DFT results

[r2SCAN+rVV10] TlSnI3 (space group Cmcm): mass density = 5.93 g/cm3, signed distance to the hull of all other phases (positive above) = -5 meV atom⁻¹, E_coh = 2.65 eV/atom
[r2SCAN] RbPbBiF6 (space group Imm2): mass density = 6.50 g/cm3, E_coh = 3.91 eV/atom